First-principles data

r2SCAN+rVV10 run on Pb5Al2Te8 (P-3m1) finished: crystal density = 6.85 g/cm³, ΔE vs. competing phases = 57 meV/atom, atomisation energy per atom = 3.31 eV per atom
GGA-PBEsol run on shandite-type Ni3Sn2S2 (R-3m) finished: minimum eigenvalue of the electron-phonon resistivity tensor ρe-ph at 300 K = 33.94 μΩ-cm, resistivity anisotropy ρ_max/ρ_min = 2.29, Ziman resistivity ρe-ph at T = 77 K = 7.07 μΩ-cm, relative temperature coefficient of the electron-phonon resistivity, d(ln ρ)/dT, at 300 K = 0.36 % per K, τ_Drude(300 K) = 11.8 fs, PBEsol plasma energy = 3.16 eV
HSE run on HgHfO3 (R-3c) finished: theoretical energy gap = 2.81 eV
r2SCAN+D4 run on HgNb2O6 (C2/m) finished: magnetic moment = 0.00 μ_B/atom